clean Si-Co-Si trilayer-terminated CoSi$_{2}$(111), surface Co atom (bonded to 7 Si, and to Cl of the adsorbate; 0.5 Å below the adsorbate-free surface's top heavy atom) beside reacted SiHCl3 (split into Cl2Si (on Co and Si), H (on Si) and Cl (on Co and Si)), at a coverage of 0.91/nm² | r2SCAN+rVV10 (remark: other products may be lower) | min. Co-Si bond distance 2.28 Å | d$_{max}$(Co–Si) 2.38 Å | distance from surface Co to the bonded Cl atom of the adsorbate 2.36 Å